Simulation summary

1. β-Si3N4(0001) with F and NH coverages of 6.0 and 6.0 nm⁻², etch step (*N)2SiF2 + HF(g) → (*N)SiF3 + *NH (HF breaking the Si-N back bond; once the site has reacted with 1 HF; the site also has a dative bond to *NH2), 1.50 nm² supercell: transition-state theory on HSE06-D3(BJ)//r²SCAN+rVV10 with a CCSD(T) cluster correction (remark: r2SCAN+rVV10 missed its lab check on barriers) log10 of the forward rate per vacant site (s⁻¹) from the gas at a reactant partial pressure of 1 Torr and 25 °C -11.4, log10 of the forward rate per vacant site (s⁻¹) from the gas at a reactant partial pressure of 1 Torr and 250 °C -5.5, log10 of the forward rate per vacant site (s⁻¹) from the gas at a reactant partial pressure of 1 Torr and 600 °C -2.3
2. otherwise H-covered Si(001)-2×1, reaction Si2H6(g) → SiH3* + SiH3* (dissociative adsorption; SiH3 goes to the Si atom and SiH3 to the Ge atom) at the two atoms of one dimer (bare Si and bare Ge), 2.36 nm² cell: RPBE//r²SCAN+rVV10 (remark: not checked against measurements) adsorption energy before reaction (negative if bound) 0.25 eV, reaction energy relative to the separated reactants -1.54 eV
3. 3C-carborundum (space group F-43m), manganese-for-carbon substitution, charge state +1, 2 unpaired electrons, off-site Mn resembling a vacancy-interstitial pair, free-carrier scattering neglected, defect concentration 1 × 10²⁰ cm⁻³: PBEsol (partly with r²SCAN force constants) + T-matrix and Boltzmann transport (remark: the same calculation in r2SCAN missed its lab check on dopants that give free carriers; the defect's scattering is probably a little low; leaves out scattering by the defect's spin or reorientation; may not be converged in the phonon mesh; from a small supercell, whose images affect the defect strongly) κL (300 K, defect IFC perturbation only) 199 W/mK
4. the gas-phase dissociation PCl2Br⁺ → PCl2 + Br⁺: ωB97M-V//ωB97X-D3(BJ) (remark: not checked against measurements) energy change on dissociation at 0 K 4.65 eV
5. reaction CH3OH* + Cl* → CH3O* + HCl* on the Co(0001) surface: harmonic transition-state theory on optB88-vdW//rev-vdW-DF2 (remark: the same calculation in rev-vdW-DF2 missed its lab check on barriers) log10 of the forward rate constant in s⁻¹ at 200 °C, per site at unit coverages 1.9, log10 of the forward rate constant in s⁻¹ at 300 °C, per site at unit coverages 3.9, log10 of the forward rate constant in s⁻¹ at 400 °C, per site at unit coverages 5.3, log₁₀(k_−1/s⁻¹), reverse step, per site with θ = 1 for each reacting adsorbate, T = 300 °C 10.8
6. non-crystalline In-Ga oxide of metal composition In:Ga = 1:5, Ga atom (bonded to 5 O at 1.89 to 2.14 Å), undefected host, quenched structure no. 2: HSE06 on r²SCAN geometries (remark: such values missed their lab check; a learned potential made the glass) ⁷¹Ga NMR quadrupolar coupling parameter C_Q -21.2 MHz
7. wurtzite-type AlN with calcium substituted on 4.17% and germanium on 4.17% of the cation sites, no applied stress, one SQS realization with cell contents Al44Ca2Ge2N48: r²SCAN+rVV10 (remark: this method missed its lab check) thickness-mode electromechanical coupling coefficient kt² 6.8 %
8. N on O's site in amorphous In-Ga-Zn oxide (In:Ga:Zn = 5:1:6), charge 0, with N bonded to Ga at 1.89 Å, In at 2.19 Å, In at 2.19 Å: DFT (r2SCAN) (remark: a learned potential made the glass) Bader charge of that N -1.11 e
9. Sc3MgRu2 (space group #123): RPBE (remark: not checked against measurements) λ 0.232, a-axis transport EPC constant 0.225, c-axis transport electron–phonon coupling constant 0.223, ωln (log-averaged phonon frequency) 17.7 meV
10. PtSi (space group Pnma), randomly placed Pt atoms on Si sites, 3.0 per 100 lattice sites, or 6% of the Si sites: DFT-PBEsol (remark: the perfect host distorts too; part may come from the host's own distortion) RMS atomic displacement from lattice sites 0.14 Å, largest principal strain against the perfect crystal at equal volume (in any cell, uncertain by up to 2 points) 2.5 %
11. AlH2(N(CH3)2) adsorbate on the Al/Rh-terminated (110) surface of RhAl: rev-vdW-DF2 (remark: this method missed its lab check) chemisorption or physisorption energy (negative if bound) -3.19 eV, E_f (vs. Al(s), CH4(g), NH3(g), H2(g)) -0.82 eV
12. Ga substituting for one Si atom at a depth of 0.4 Å in Si-terminated NbSi2(10-12): rev-vdW-DF2 (remark: this method missed its lab check on pure metals) E_form(Ga_Si) with respect to GaH3(g) − 3/2 H2(g) and solid Si -1.37 eV, seg. energy (ref. like site at depth 4.1 Å, negative favors this site) -0.42 eV
13. a-InGaZnO4 (low density, 5.53 g/cc), O atom (bonded to 2 In and 2 Zn; 3.30 Å from the defect) at an O vacancy (charge +2; the missing O was bonded to 3 In; nearest metals In at 2.3 Å, In at 2.4 Å, In at 3.0 Å, Ga at 3.5 Å and In at 3.6 Å): HSE06 on r²SCAN geometries (remark: such values missed their lab check; a learned potential made the glass; includes a lasting rearrangement of the glass) ¹⁷O quadrupole coupling constant (C_Q) 1.16 MHz
14. HI* on O-precovered Ru(0001), 11.8 O nm⁻², 1.02 nm² surface supercell: optB88-vdW//rev-vdW-DF2 (remark: the same calculation in rev-vdW-DF2 missed its lab check on clean surfaces; an adsorbed state may be short-lived) adsorption energy difference from the bare surface (positive if weaker) 0.19 eV
15. the aqueous cleavage of the Si-Si bond of SiH(GeH3)2-SiH3 (a cluster model of SiGe) by HF2⁻, 3 further explicit waters, etchant at 1 mol/L, associative path: ωB97M-V/C-PCM//B3LYP-D4 (remark: this method missed its lab check) ΔG(separated reactants → reactant complex) at 25 °C 39.3 kJ mol⁻¹, ΔG_TS1 vs. isolated reactants (Si–F bond making plus 2 H transfers, T = 25 °C) 72.4 kJ mol⁻¹, Gibbs free energy at 25 °C of adduct intermediate Int1 referenced to the infinitely separated reactants 62.9 kJ mol⁻¹, G_rel of intermediate 2 after bond scission and attachment of a new group to the center (25 °C, reference: separated reactants) 112.0 kJ mol⁻¹, ΔG(TS3, 2 H transfers) vs. separated reactants at 25 °C 111.8 kJ mol⁻¹, ΔG of the product complex vs. separated reactants (25 °C) -48.8 kJ mol⁻¹
16. WC (space group #187), Ni diffusion via vacancies, on the C sublattice, in a pair with one C vacancy: PBEsol on r²SCAN geometries (remark: not checked against measurements) solute–vacancy binding enthalpy at 0 K (positive when the pair is bound) 0.22 eV
17. Si dangling bond (two Si and one O back bonds) near the interface of Al-doped HfO2/SiO2/Si(001), 0.6 Å below the upper SiO2/Si(001) interface (interface 1), in the Si: DFT (r2SCAN) (remark: one site in one model; shallow levels aren't counted) charge state of lowest formation energy with EF at the silicon valence band edge 1 e, equilibrium defect charge for the Fermi level at EC of Si 0.00 e
18. Si(100)(2×1)-H, one H atop each dimer atom, etch step (*Si)Si(OH)3 + H2O(g) + NH3(g) → *SiH + NH3(g) + Si(OH)4(g) (H2O breaking the last Si-Si back bond, with NH3 as the proton's relay; once the site has reacted with 2 H2O), surface unit cell of 1.18 nm²: ωB97M-V//r²SCAN+rVV10 (remark: not checked against measurements) E_ads of both molecules together before reaction (negative if bound) -0.92 eV, energy change of reaction, separated reactants to products after desorption -1.09 eV, reaction energy before product desorption, relative to the separated reactants -1.80 eV, combined desorption energy of the two gas-phase products 0.71 eV
19. one H2O molecule on free-standing pristine monolayer InSe: r²SCAN+rVV10 (remark: r2SCAN+rVV10 missed its lab check on the few such cases measured; bonds of the sheet break open; an electronic state is unsure) barrier from the energy minimum inside the pore to the highest point along the translocation pathway 0.77 eV
20. Se on Sn's site in free-standing monolayer 1T-SnSe2: hybrid DFT (HSE06) (remark: not checked against measurements) E_f (q = 0) vs. solid Se and α-Sn 2.10 eV, formation energy at q = 0 under tin-rich conditions 2.71 eV, formation energy at q = 0 under selenium-rich conditions 0.88 eV
21. reaction Al(CH3CH(CH2)CH3)2(EtCp)* → Al(CH3CH(CH2)CH3)(EtCp)* + CH3CH(CH2)CH3* on Al/Co-terminated CoAl(110): rev-vdW-DF2 (remark: the program warned about an electronic state) breaking Al-C bond distance at the TS 2.44 Å, imaginary frequency of the transition state (magnitude, rigid slab) 141 1/cm, net adsorbate charge at the transition state from Bader analysis -0.78 e, ZPE correction to Ea,fwd 0.01 eV
22. an isolated pair of neutral Ne and Bi atoms, lowest electronic state found, spin-unrestricted: scalar-relativistic r²SCAN difference between the numbers of majority- and minority-spin electrons at 3.25 Å 3, difference between the numbers of majority- and minority-spin electrons at 3.5 Å 3
23. fluorinated w-ZnO(10-10) (11.9 F/nm²), ligand transfer F* + SiCl2(CH3)2 → Cl* + SiFCl(CH3)2, which hands Cl to a top Zn atom (originally bonded to 4 F and 1 O), surface unit cell of 1.34 nm²: transition-state theory on r²SCAN+rVV10 (remark: this method missed its lab check on barriers; a higher saddle may lie on the way; the surface is metastable, as it has a lower form) base-10 logarithm of the forward rate per unoccupied site in s⁻¹, from the gas at 1 Torr, 150 °C 0.3, base-10 logarithm of the forward rate per unoccupied site in s⁻¹, from the gas at 1 Torr, 250 °C 0.3, base-10 logarithm of the forward rate per unoccupied site in s⁻¹, from the gas at 1 Torr, 350 °C 0.4, log10 of the unimolecular rate constant in s⁻¹ at 150 °C, adsorbed state to transition state 4.7, log10 of the unimolecular rate constant in s⁻¹ at 250 °C, adsorbed state to transition state 6.1, log10 of the unimolecular rate constant in s⁻¹ at 350 °C, adsorbed state to transition state 7.0
24. oxygen vacancy (V_O) in the vicinity of the β-Ga2O3(-201)/amorphous Al2O3 interface, interface 2, depth 2.6 Å into a-Al2O3, 3 aluminum neighbors: TASK (remark: one site in one model; includes a wider rearrangement of the stack; not converged with the cell's size; a lower structure may be missing; the same calculation in HSE06 missed its lab check) effective correlation energy U_eff at charge state +1 -0.39 eV